Relaxed structures from a DFT study of a Si vacancy near the interface of HfO2/SiO2 on Si(110)

They can include metastable forms and reference structures, such as a clean host or a free molecule. Learned potentials proposed many of the starting structures, and made any amorphous part.

A periodic cell (H4Hf34O130Si121, charge +2), relaxed in r2SCAN:
289
Lattice="10.8885 0 0 0 11.549 0 -0.6497 0.8591 35.8661" pbc="T T T"
Si 2.364 5.834 0.135
Si 7.983 5.983 0.21
Si 6.659 7.952 0.213
Si 2.514 9.845 0.22
Si 6.721 3.945 0.301
Si 1.149 7.895 0.293
Si 7.852 10.01 0.296
Si 2.538 2.115 0.416
Si 1.193 0.2 0.54
Si 6.45 0.355 0.489
Si 8.057 2.026 0.471
Si 1.06 3.925 0.485
Si 3.881 5.945 2.049
Si 5.258 7.888 2.142
Si 5.311 4.052 2.233
Si 9.291 5.963 2.222
Si 3.839 9.782 2.2
Si 9.29 9.832 2.225
Si 3.883 2.168 2.332
Si 10.684 7.894 2.251
Si 10.725 0.148 2.439
Si 5.124 0.187 2.362
Si 9.4 2.079 2.367
Si 10.651 4.039 2.396
Si 2.548 5.969 4.076
Si 6.569 7.878 4.117
Si 6.59 0.168 4.19
Si 2.495 2.146 4.229
Si 7.928 2.1 4.189
Si 6.612 4.057 4.186
Si 7.96 5.979 4.159
Si 1.14 7.871 4.177
Si 2.517 9.772 4.171
Si 7.947 9.789 4.159
Si 1.21 0.17 4.297
Si 1.157 4.079 4.261
Si 5.222 0.179 6.09
Si 3.888 2.126 6.12
Si 9.319 2.119 6.098
Si 5.238 4.051 6.098
Si 3.865 5.968 6.059
Si 9.296 5.981 6.097
Si 5.236 7.874 6.057
Si 10.689 7.873 6.11
Si 3.886 9.793 6.095
Si 9.304 9.792 6.096
Si 10.661 0.176 6.15
Si 10.664 4.06 6.167
Si 2.511 2.127 8.035
Si 7.924 2.118 8
Si 6.583 4.055 8.035
Si 2.527 5.948 8.026
Si 7.941 5.981 8.018
Si 1.166 7.885 8.026
Si 6.543 7.881 8
Si 2.526 9.794 8.034
Si 7.926 9.79 8.013
Si 1.19 11.724 8.026
Si 6.577 11.731 8.003
Si 1.152 4.049 8.081
Si 9.421 2.135 9.865
Si 9.367 5.996 9.881
Si -0.173 7.908 9.947
Si 5.164 7.85 9.922
Si 9.271 9.777 9.943
Si 5.164 11.745 9.876
Si 10.634 11.679 9.909
Si 3.839 2.134 9.974
Si 5.242 4.035 9.977
Si -0.177 4.091 10.028
Si 3.808 5.928 10.029
Si 3.83 9.812 10.006
Si 7.835 2.069 11.494
Si 1.307 11.704 11.59
Si 6.598 7.823 11.744
Si 6.793 4.089 11.808
Si 8.077 6.018 11.794
Si 7.849 9.793 11.821
Si 6.538 11.749 11.77
Si 2.363 2.19 11.873
Si 1.156 7.863 11.892
Si 2.478 5.934 12.024
Si 0.977 4.048 12.099
Si 2.517 9.783 12.058
Si 5.162 0.454 13.619
Si 3.814 2.327 13.639
Si 5.335 4.083 13.557
Si 5.367 7.962 13.7
Si 9.22 9.9 13.721
O 9.658 11.521 13.655
Si 4.017 5.988 13.845
Si 9.251 5.951 13.814
Si -0.232 7.962 13.76
Si 4.148 9.916 13.817
Si 10.417 3.814 14.092
H 6.085 0.781 14.707
Si 9.75 1.301 14.674
H 8.232 6.1 14.892
O 6.418 8.284 14.909
O 3.249 2.783 15.134
O 0.671 8.16 15.128
O 5.603 3.935 15.208
O 8.682 9.497 15.218
O 3.48 5.452 15.329
O 0.268 0.965 15.443
O 3.953 9.687 15.427
O 0.241 4.175 15.543
O 8.39 1.292 15.569
Si 4.084 4.007 15.9
Si 7.221 9.238 15.946
O 6.697 10.771 16.112
Si 0.749 9.068 16.474
Si 0.893 11.409 16.465
O 2.531 11.493 16.532
Si 7.562 0.459 16.749
Si 3.328 10.094 16.855
Si -0.044 4.335 17.133
O 2.228 8.925 17.15
O 7.19 8.489 17.339
O 9.495 5.206 17.402
O 4.053 3.852 17.469
O 6.534 1.381 17.593
O -0.295 8.545 17.575
O -0.27 2.847 17.727
O 8.696 11.411 17.707
O 1.163 5.09 17.887
O 0.412 11.846 17.964
O 4.359 10.139 18.087
O 7.12 5.907 18.602
Si 0.489 1.785 18.659
Si 8.704 5.731 18.703
O 1.978 2.198 19.111
O 9.066 7.319 19.093
Si 10.493 8.127 19.131
Si 6.556 1.804 19.182
Hf 6.917 7.954 19.216
O 7.328 3.192 19.329
Hf 3.698 3.707 19.426
Si 1.31 5.576 19.464
O 0.715 7.082 19.619
O 4.828 8.024 19.626
Si 4.241 9.595 19.644
Hf 9.26 11.18 19.577
O 5.052 2.048 19.825
O 2.884 5.589 19.767
O 7.803 9.629 19.89
O 7.366 0.653 20.028
O -0.262 1.349 20.046
O 10.442 9.464 20.047
O 9.018 4.988 20.103
O 2.765 9.876 20.197
O 0.585 4.481 20.392
O 5.061 4.818 20.491
Hf 7.033 4.563 20.74
O 5.298 10.252 20.665
O 6.747 6.742 20.993
Hf 1.67 1.49 21.224
O 3.06 2.988 21.209
Hf 4.526 6.686 21.423
Hf 6.972 10.768 21.616
O 9.072 11.259 21.599
Hf 10.146 4.674 21.92
O 3.112 7.98 22.011
O 3.237 12.055 21.95
Hf 4.652 2.111 22.075
O 6.438 3.084 22.073
O 9.601 7.414 22.078
O 0.777 11.224 22.054
Hf 2.527 10.012 22.208
Hf 10.028 9.411 22.277
O 8.124 5.037 22.534
O 7.838 9.185 22.599
O 9.493 2.898 22.713
O 5.742 12.005 22.663
O 3.473 5.594 22.79
Hf 7.784 7.121 22.824
O 1.052 2.232 22.918
O 0.594 5.546 22.969
O 0.986 8.781 22.992
O 5.649 7.422 23.088
Hf 10.171 0.896 23.28
Hf 1.834 6.979 23.474
O 3.799 2.923 23.78
Hf 7.634 2.934 23.769
O 3.857 10.006 23.792
O 8.286 1.007 23.941
O 9.819 10.486 23.931
O 6.031 4.716 24.451
Hf 4.063 4.868 24.558
Hf 5.044 11.667 24.614
Hf 4.959 8.489 24.653
O 6.366 10.117 24.659
O 6.078 1.901 24.796
Hf 1.968 2.309 24.81
O 8.383 6.771 24.766
O 3.398 7.124 24.835
O 0.241 1.137 25.05
O 3.202 0.767 25.294
O 2.123 4.3 25.304
O 0.731 6.806 25.365
Hf 8.343 10.523 25.465
O 8.006 3.534 25.666
Hf 7.201 5.458 26.03
O 5.911 7.089 26.022
Hf 9.854 7.352 26.137
O 9.829 9.24 26.066
O 8.908 12.028 26.534
O 4.577 9.252 26.63
O 3.926 5.435 26.676
O 5.371 11.817 26.669
Hf 6.489 2.351 26.75
Hf 1.777 5.689 26.843
O 1.65 2.044 26.92
O 7.441 9.766 27.106
Hf -0.059 12.06 27.08
O 4.438 2.566 27.191
O 8.629 6.15 27.343
Hf 3.313 0.788 27.437
O 6.262 4.294 27.399
O 1.784 10.841 27.403
Hf 4.506 7.35 27.49
O 0.176 4.644 27.586
O 2.5 7.568 27.617
O -0.044 7.369 27.99
Hf 5.807 10.198 27.955
Hf 1.156 9.044 28.265
Hf 4.434 4.184 28.419
O -0.379 1.738 28.527
O 2.493 4.563 28.503
O -0.472 10.439 28.492
O 6.832 1.726 28.564
Hf 1.079 3.039 28.722
Hf 9.807 5.659 28.984
O 5.397 8.507 28.983
O 4.356 11.436 29.039
O 4.935 6.059 29.055
O 2.678 1.824 29.287
O 8.043 11.324 29.617
O 8.277 4.633 29.753
Si 9.489 10.622 29.815
Si 7.332 1.188 29.986
O 1.753 8.977 30.086
O 0.218 4.326 30.155
O 4.722 3.291 30.306
O 9.102 9.155 30.271
Hf 4.141 1.137 30.608
O 9.788 6.753 30.645
O 8.378 2.199 30.664
Hf 5.366 7.206 30.665
O -0.493 11.417 30.893
O 6.068 0.922 30.953
Si 8.188 3.752 31.095
O 7.237 7.455 31.099
Si 8.786 7.882 31.183
O 4 8.393 31.41
Si 2.405 8.48 31.495
O 0.424 2.283 31.651
Si 0.061 3.872 31.716
Si 5.204 4.04 31.704
O 4.815 5.579 31.739
O 6.8 3.903 31.908
O 1.799 7.025 31.887
Si -0.23 0.863 32.118
O 9.407 4.085 32.142
O 3.287 11.763 32.13
O 1.112 4.633 32.685
O 9.036 8.364 32.716
O 1.983 9.485 32.686
O 4.415 3.068 32.782
O 9.268 1.084 32.916
Si 2.269 11.01 33.127
O 0.841 11.764 33.134
Si 1.294 6.183 33.151
O -0.162 6.628 33.681
Si 9.577 7.682 34.045
Si 4.313 3.029 34.398
Si 8.91 1.126 34.469
O 2.282 6.396 34.456
O 2.744 10.932 34.702
O 8.397 6.886 34.83
O 8.081 2.467 34.878
O 2.768 3.036 34.886
O 5.059 4.381 34.929
H 5.091 8.792 34.902
O 8.117 11.306 34.86
O 4.988 1.664 34.977
O 10.21 8.832 35.002
H -0.555 4.602 35.231
O -0.595 1.23 35.266

A periodic cell (H4Hf34O130Si121, charge +2), relaxed in r2SCAN:
289
Lattice="10.8885 0 0 0 11.549 0 -0.6497 0.8591 35.8661" pbc="T T T"
Si 2.408 5.857 0.118
Si 8.01 6.002 0.204
Si 6.702 7.979 0.2
Si 2.543 9.861 0.229
Si 6.752 3.96 0.28
Si 1.184 7.911 0.293
Si 7.9 10.029 0.303
Si 8.095 2.048 0.444
Si 2.578 2.132 0.42
Si 1.105 3.944 0.45
Si 1.228 0.224 0.532
Si 6.497 0.369 0.495
Si 3.931 5.98 2.024
Si 5.307 7.922 2.129
Si 5.355 4.085 2.212
Si 9.33 5.992 2.205
Si 3.884 9.814 2.201
Si 9.335 9.858 2.232
Si 9.446 2.104 2.326
Si 3.939 2.191 2.32
Si 10.69 4.068 2.345
Si 10.724 7.921 2.251
Si 5.179 0.212 2.374
Si 10.766 0.174 2.432
Si 2.6 6.009 4.046
Si 7.986 2.133 4.147
Si 8.015 6.017 4.146
Si 6.628 7.917 4.101
Si 6.649 0.198 4.201
Si 2.548 2.174 4.209
Si 1.214 4.112 4.187
Si 6.671 4.091 4.155
Si 1.192 7.906 4.171
Si 2.568 9.805 4.174
Si 8.004 9.824 4.171
Si 1.261 0.201 4.284
Si 9.376 2.154 6.04
Si 3.936 6.016 6.015
Si 5.297 7.923 6.037
Si 5.288 0.208 6.114
Si 10.717 0.214 6.144
Si 3.957 2.153 6.085
Si 5.293 4.09 6.06
Si 10.732 4.092 6.079
Si 9.372 6.024 6.072
Si 10.758 7.926 6.118
Si 3.942 9.835 6.096
Si 9.365 9.827 6.111
Si 7.986 2.143 7.924
Si 1.27 4.095 7.937
Si 1.26 0.224 8.017
Si 6.644 0.211 8.033
Si 2.608 2.151 8.009
Si 6.647 4.084 7.976
Si 2.603 6.022 7.975
Si 7.992 6.018 7.971
Si 6.604 7.924 7.981
Si 1.253 7.951 8.034
Si 7.992 9.825 8.041
Si 2.625 9.867 8.071
Si 9.423 2.195 9.745
Si -0.119 4.106 9.781
Si 9.426 6.022 9.818
Si 3.966 2.147 9.934
Si 5.293 4.088 9.903
Si -0.111 7.927 9.947
Si 5.232 7.916 9.91
Si 10.676 11.759 9.895
Si 5.39 0.262 10.038
Si 3.888 5.961 9.969
Si 9.369 9.814 9.969
Si 3.945 9.904 10.064
Si 1.352 11.714 11.57
Si 8.268 2.353 11.733
Si 6.799 4.14 11.689
Si 8.087 6.071 11.707
Si 6.684 7.925 11.74
Si 2.45 2.177 11.769
Si 0.991 3.977 11.818
Si 2.527 5.881 11.943
Si 1.242 7.817 11.883
Si 8.012 9.905 11.917
Si 6.84 0.431 11.962
Si 2.544 9.796 12.09
Si 9.93 3.393 13.123
Si 5.401 4.134 13.505
Si 3.858 2.394 13.559
Si 5.244 0.545 13.664
Si 9.285 5.617 13.657
Si 5.384 8 13.653
Si 4.047 6 13.787
Si -0.036 7.397 13.798
Si 9.193 9.011 13.776
Si 4.227 9.989 13.788
H 8.364 5.745 14.822
O 0.46 1.104 14.897
O 6.408 8.32 14.894
H 5.82 0.843 14.986
Si 10.138 2.216 15.096
O 3.27 2.826 15.058
O 5.637 3.961 15.169
O 0.723 7.6 15.247
O 3.517 5.487 15.284
O 8.752 9.011 15.318
O 4.168 9.737 15.425
O 8.779 1.504 15.7
O 0.442 10.178 15.655
Si 4.109 4.03 15.844
Si 7.225 9.244 15.949
O 7.129 10.871 15.87
O -0.148 3.471 15.961
Si 1.02 11.655 16.046
O 2.61 11.492 16.303
Si 0.816 8.758 16.381
Si 7.861 0.542 16.705
Si 3.368 10.114 16.767
O 2.299 8.911 16.986
O 0.453 0.659 17.427
O 4.046 3.849 17.415
Si 10.53 4.131 17.415
O 9.264 5.135 17.419
O 6.948 8.669 17.393
O 6.727 1.353 17.55
O -0.158 8.505 17.619
O 8.856 11.376 17.737
O 0.913 4.975 17.941
O 4.258 10.204 18.106
O 10.257 2.858 18.365
Si 0.454 1.703 18.64
O 6.98 5.961 18.603
Si 8.561 5.77 18.714
O 8.981 7.358 18.983
Si 6.577 1.77 19.145
O 1.918 2.204 19.089
Si 10.459 8.063 19.144
Hf 6.772 7.957 19.233
O 7.306 3.179 19.357
Hf 3.663 3.644 19.367
Si 1.192 5.462 19.498
O 4.704 8.02 19.618
Si 4.153 9.61 19.65
Hf 9.153 11.045 19.642
O 5.045 2.002 19.734
O 2.778 5.474 19.695
O 0.605 6.972 19.687
O -0.081 0.871 19.935
O 7.326 0.602 20.033
O 7.732 9.561 19.971
O 8.912 5.078 20.13
O 10.38 9.37 20.097
O 2.686 9.882 20.227
O 0.497 4.42 20.502
O 4.984 4.794 20.49
O 5.249 10.216 20.669
Hf 6.949 4.537 20.76
O 6.654 6.742 21.013
Hf 1.646 1.4 21.217
O 3.031 2.911 21.164
Hf 4.465 6.663 21.45
Hf 6.907 10.729 21.669
O 9.015 11.225 21.654
Hf 10.056 4.733 21.97
O 3.039 7.943 22.021
O 3.205 11.999 21.963
Hf 4.602 2.083 22.068
O 6.382 3.046 22.078
O 9.537 7.334 22.125
O 0.735 11.155 22.144
Hf 9.979 9.36 22.338
Hf 2.464 9.964 22.253
O 8.007 5.009 22.564
O 9.457 2.911 22.725
O 7.795 9.146 22.65
O 5.691 11.98 22.68
O 3.431 5.559 22.804
O 1.024 2.156 22.906
Hf 7.704 7.086 22.864
O 0.544 5.502 23.047
O 0.924 8.72 23.045
O 5.578 7.399 23.116
Hf 10.13 0.872 23.306
Hf 1.789 6.932 23.517
O 3.764 2.89 23.767
Hf 7.59 2.925 23.781
O 3.801 9.973 23.825
O 8.243 1.004 23.947
O 9.772 10.466 23.971
O 5.996 4.684 24.483
Hf 4.032 4.837 24.576
Hf 4.989 11.657 24.632
Hf 4.911 8.471 24.694
O 6.314 10.1 24.673
O 6.042 1.874 24.821
Hf 1.922 2.286 24.808
O 8.347 6.72 24.79
O 3.364 7.081 24.861
O 0.193 1.138 25.07
O 3.151 0.756 25.301
O 2.102 4.274 25.314
O 0.705 6.786 25.404
Hf 8.29 10.504 25.498
O 7.975 3.51 25.68
O 5.885 7.07 26.046
Hf 7.17 5.426 26.067
O 9.744 9.194 26.078
Hf 9.817 7.313 26.166
O 8.876 12.017 26.545
O 3.914 5.401 26.693
O 4.528 9.222 26.656
O 5.304 11.786 26.679
Hf 6.469 2.318 26.771
O 1.617 2.036 26.933
Hf 1.762 5.661 26.861
O 7.389 9.781 27.146
Hf -0.093 12.057 27.098
O 4.42 2.546 27.206
O 6.254 4.252 27.441
O 8.597 6.123 27.373
O 1.76 10.828 27.406
Hf 3.275 0.78 27.455
Hf 4.481 7.318 27.518
O 0.155 4.637 27.604
O 2.473 7.535 27.64
O -0.085 7.373 28.021
Hf 5.745 10.186 27.984
Hf 1.141 9.03 28.28
Hf 4.413 4.159 28.441
O -0.409 1.733 28.545
O 2.474 4.547 28.523
O -0.485 10.435 28.49
O 6.816 1.634 28.563
Hf 1.057 3.027 28.745
Hf 9.793 5.653 29.017
O 5.366 8.484 28.998
O 4.925 6.034 29.076
O 4.319 11.426 29.059
O 2.664 1.825 29.3
O 8.054 11.289 29.684
O 8.265 4.622 29.776
Si 9.509 10.607 29.838
Si 7.325 1.152 30.005
O 1.77 8.987 30.088
O 0.206 4.325 30.167
O 4.732 3.278 30.318
O 9.171 9.125 30.277
Hf 4.134 1.134 30.628
O 8.362 2.186 30.66
O 9.776 6.722 30.691
Hf 5.369 7.191 30.684
O -0.45 11.409 30.892
O 6.057 0.898 30.968
Si 8.187 3.733 31.113
O 7.238 7.481 31.097
Si 8.794 7.879 31.205
O 4.012 8.39 31.424
Si 2.416 8.478 31.497
O 0.449 2.279 31.642
Si 0.067 3.865 31.729
Si 5.212 4.026 31.72
O 4.823 5.565 31.756
O 6.805 3.888 31.932
O 1.813 7.015 31.86
Si -0.2 0.856 32.119
O 3.297 11.743 32.135
O 9.411 4.054 32.157
O 1.119 4.636 32.688
O 9.033 8.382 32.731
O 1.987 9.472 32.694
O 4.423 3.043 32.782
O 9.295 1.081 32.906
Si 1.312 6.19 33.139
Si 2.283 10.995 33.14
O 0.863 11.761 33.143
O -0.14 6.654 33.66
Si 9.602 7.701 34.05
Si 4.338 3.025 34.403
O 2.311 6.42 34.429
Si 8.949 1.146 34.463
O 2.772 10.927 34.705
O 8.103 2.484 34.843
O 8.434 6.889 34.831
O 2.793 3.043 34.879
O 5.091 4.384 34.907
H 5.137 8.833 34.887
O 8.176 11.322 34.873
O 5.012 1.665 34.99
O 10.242 8.85 35.002
H -0.478 4.613 35.172
O -0.552 1.286 35.251

A periodic cell (H4Hf34O130Si121, charge +1, net moment 1 μB), relaxed in r2SCAN:
289
Lattice="10.8885 0 0 0 11.549 0 -0.6497 0.8591 35.8661" pbc="T T T"
Si 2.426 5.789 0.146
Si 6.724 7.891 0.228
Si 2.582 9.8 0.235
Si 6.782 3.888 0.345
Si 8.049 5.922 0.264
Si 1.205 7.851 0.297
Si 7.915 9.959 0.276
Si 2.597 2.062 0.441
Si 6.51 0.306 0.492
Si 8.123 1.971 0.513
Si 1.123 3.876 0.503
Si 1.247 0.146 0.558
Si 3.949 5.876 2.065
Si 5.331 7.816 2.158
Si 3.914 9.721 2.213
Si 9.358 9.776 2.198
Si 5.38 3.977 2.275
Si 9.364 5.897 2.26
Si 10.755 7.831 2.254
Si 5.205 0.126 2.381
Si 9.463 2.016 2.414
Si 3.942 2.098 2.361
Si 10.728 3.967 2.425
Si 10.799 0.084 2.46
Si 2.625 5.883 4.1
Si 6.652 7.8 4.126
Si 8.028 9.716 4.133
Si 6.67 0.103 4.221
Si 6.691 3.974 4.232
Si 8.046 5.892 4.204
Si 1.218 7.797 4.172
Si 2.598 9.699 4.19
Si 8.029 2.023 4.264
Si 2.575 2.062 4.272
Si 1.233 3.997 4.293
Si 1.271 11.647 4.326
Si 3.955 5.864 6.081
Si 9.39 5.876 6.142
Si 5.314 7.773 6.059
Si 10.775 7.785 6.102
Si 3.98 9.72 6.112
Si 9.391 9.713 6.054
Si 5.316 11.656 6.138
Si 3.96 2.042 6.173
Si 9.398 2.037 6.202
Si 5.335 3.947 6.157
Si 10.773 3.956 6.224
Si 10.756 11.637 6.197
Si 7.966 9.706 7.916
Si 1.307 7.788 7.973
Si 6.638 7.766 7.983
Si 2.63 1.998 8.122
Si 6.629 3.93 8.134
Si 2.643 5.84 8.068
Si 8.019 5.848 8.059
Si 2.659 9.713 8.063
Si 1.279 11.627 8.073
Si 6.662 11.674 8.06
Si 8.055 2.024 8.153
Si 1.266 3.937 8.15
Si 9.366 9.698 9.747
Si -0.087 7.825 9.816
Si 9.482 5.889 9.898
Si 5.293 7.755 9.913
Si -0.111 11.551 9.94
Si 4.022 9.732 10.018
Si 5.391 11.65 10.043
Si 9.497 1.987 10.058
Si -0.092 3.948 10.089
Si 5.286 3.867 10.117
Si 3.892 5.851 10.105
Si 3.854 1.949 10.151
Si 6.788 7.741 11.691
Si 8.12 5.831 11.77
Si 1.081 7.961 11.829
Si 8.222 9.623 11.769
Si 6.962 3.806 11.854
Si 2.652 9.69 11.945
Si 6.888 11.636 11.906
Si 2.232 1.908 12.025
Si 0.98 11.314 12
Si 8.384 1.873 12.13
Si 2.424 5.952 12.067
Si 1.053 3.98 12.179
Si 10.316 9.402 12.953
Si 5.397 4.023 13.502
Si 5.296 0.373 13.596
Si 3.858 2.244 13.614
Si 5.508 7.899 13.605
Si 4.276 9.848 13.704
Si 4.079 5.965 13.771
Si 9.008 5.852 13.909
Si 10.536 4.083 14.206
Si 9.622 1.881 14.392
Si 9.818 7.928 14.721
O 0.133 1.022 14.768
H 7.83 5.569 14.781
O 6.595 8.228 14.785
H 5.893 0.584 14.927
O 3.324 2.719 15.134
O 5.641 3.902 15.171
O 3.538 5.432 15.26
O 4.286 9.692 15.365
O 8.476 1.446 15.478
O 0.338 7.62 15.531
O 0.424 4.438 15.633
Si 4.125 3.993 15.835
O 0.248 10.196 15.838
O 8.833 8.497 15.899
O 7.304 10.658 15.885
O 2.509 11.411 15.907
Si 0.89 11.677 15.912
Si 7.297 9.031 15.998
Si 0.764 8.814 16.528
Si 7.8 0.477 16.631
Si 3.334 10.137 16.571
O 2.338 8.877 16.779
Si -0.029 4.556 17.175
O 0.663 0.74 17.364
O 4.054 3.919 17.42
O 9.479 5.405 17.356
O 6.63 8.603 17.381
O 6.63 1.261 17.482
O 8.922 11.596 17.705
O -0.322 3.086 17.782
O 1.113 5.292 18.045
O 0.083 8.698 17.955
O 4.095 10.326 17.991
Si 0.533 1.898 18.446
O 7.082 6.015 18.572
Si 8.671 5.883 18.661
Si 6.536 1.817 19.04
O 1.965 2.353 19.047
O 9.018 7.476 19.028
O 7.273 3.232 19.213
Hf 6.771 8.03 19.225
Hf 3.667 3.734 19.345
Si 10.481 8.161 19.359
Si 4.104 9.718 19.528
O 4.679 8.13 19.593
Hf 9.181 11.212 19.605
O 5.017 2.078 19.676
Si 1.242 5.596 19.653
O -0.147 1.184 19.771
O 7.736 9.692 19.841
O 2.826 5.652 19.907
O 7.335 0.717 19.977
O 0.548 7.034 19.989
O 8.978 5.111 20.055
O 10.346 9.506 20.247
O 2.653 9.939 20.18
O 5.018 4.855 20.407
O 0.539 4.409 20.487
O 5.226 10.388 20.482
Hf 6.975 4.602 20.64
O 6.603 6.787 20.969
Hf 1.592 1.57 21.154
O 3.033 3.026 21.154
Hf 4.377 6.711 21.34
Hf 6.866 10.822 21.537
O 8.968 11.352 21.627
O 3.149 0.558 21.868
Hf 10.048 4.795 21.924
Hf 4.591 2.144 22.016
O 6.375 3.114 21.993
O 2.994 8.031 21.996
O 9.475 7.452 22.127
O 0.684 11.315 22.073
Hf 2.41 10.077 22.182
Hf 9.899 9.464 22.35
O 7.996 5.091 22.477
O 7.706 9.238 22.554
O 5.661 12.026 22.631
O 9.433 3.001 22.688
O 3.4 5.641 22.771
Hf 7.633 7.151 22.818
O 0.998 2.279 22.885
O 0.521 5.622 22.978
O 0.882 8.85 23.026
O 5.531 7.482 23.069
Hf 10.093 0.98 23.281
Hf 1.759 7.051 23.471
O 3.75 2.954 23.729
Hf 7.547 3.024 23.728
O 3.777 10.064 23.751
O 8.215 1.134 23.935
O 9.71 10.59 23.968
O 5.974 4.76 24.421
Hf 4.004 4.903 24.518
Hf 4.861 8.543 24.628
Hf 4.975 11.723 24.592
O 8.301 6.778 24.748
O 6.282 10.16 24.679
O 6.001 1.954 24.778
Hf 1.909 2.347 24.771
O 3.317 7.162 24.835
O 0.178 1.21 25.044
O 3.136 0.812 25.273
O 2.074 4.33 25.27
O 0.666 6.841 25.372
Hf 8.246 10.569 25.497
O 7.938 3.587 25.641
Hf 7.128 5.495 26.026
O 5.845 7.138 26
O 9.696 9.242 26.027
Hf 9.778 7.362 26.126
O 8.853 12.082 26.529
O 3.886 5.452 26.649
O 4.48 9.281 26.619
O 5.293 11.851 26.648
Hf 6.452 2.378 26.733
Hf 1.736 5.708 26.811
O 1.603 2.091 26.908
Hf -0.111 12.109 27.068
O 4.401 2.594 27.193
O 7.372 9.84 27.158
O 8.563 6.17 27.337
Hf 3.255 0.835 27.422
O 6.218 4.311 27.402
O 1.731 10.878 27.386
Hf 4.442 7.371 27.469
O 0.132 4.693 27.574
O 2.433 7.577 27.604
Hf 5.697 10.23 27.942
O -0.136 7.44 27.991
Hf 1.111 9.072 28.26
Hf 4.391 4.208 28.419
O 6.828 1.713 28.53
O -0.423 1.782 28.516
O 2.453 4.596 28.483
O -0.513 10.47 28.474
Hf 1.042 3.077 28.72
Hf 9.765 5.704 28.979
O 4.895 6.087 29.036
O 5.319 8.532 28.962
O 4.297 11.475 29.028
O 2.643 1.873 29.281
O 8.057 11.349 29.666
O 8.247 4.665 29.751
Si 9.505 10.662 29.837
Si 7.322 1.21 29.969
O 0.19 4.379 30.136
O 1.738 8.99 30.068
O 4.702 3.327 30.31
O 9.178 9.204 30.355
Hf 4.119 1.177 30.604
Hf 5.345 7.236 30.646
O 8.354 2.232 30.653
O 9.753 6.773 30.65
O 6.043 0.951 30.92
O -0.436 11.472 30.868
O 7.216 7.541 31.044
Si 8.178 3.781 31.093
Si 8.774 7.914 31.206
O 3.989 8.426 31.399
Si 2.393 8.503 31.483
O 0.435 2.326 31.604
Si 0.059 3.91 31.697
Si 5.199 4.066 31.714
O 4.813 5.609 31.732
O 6.795 3.935 31.912
O 1.809 7.042 31.881
Si -0.191 0.904 32.106
O 9.405 4.109 32.131
O 3.319 11.767 32.125
O 1.139 4.643 32.652
O 1.962 9.515 32.661
O 4.435 3.08 32.794
O 8.986 8.318 32.764
O 9.314 1.112 32.915
Si 1.322 6.184 33.145
Si 2.293 11.026 33.126
O 0.893 11.826 33.117
O -0.142 6.609 33.657
Si 9.6 7.646 34.069
Si 4.371 3.004 34.419
O 2.314 6.377 34.443
Si 8.964 1.091 34.476
O 2.776 10.914 34.691
O 8.139 11.275 34.812
O 8.168 2.441 34.917
O 2.828 3 34.908
O 8.464 6.823 34.881
H 5.166 8.7 34.908
O 5.056 1.633 34.973
O 5.129 4.346 34.953
O -0.619 8.8 34.996
H -0.484 4.553 35.241
O -0.54 1.118 35.272
